Calculated properties

Calculations on the recoil ejection of SiCl from the surface of Si0.5Ge0.5(100)-(2×1), with one Cl on each dimer atom (kick 25° from the outward normal at a random open azimuth to the group SiCl as a whole, which has 3 Si-Ge bonds to the surface and whose Si lies 2.03 Å below the highest atom, 1.22 nm² cell at 0 K) with r2SCAN molecular dynamics (remark: not checked against measurements) yield an est. post-escape outward K.E. of SiCl (recoil energy 7.851 eV) of 0.36 eV and an est. post-escape outward K.E. of SiCl (recoil energy 8.998 eV) of 1.51 eV.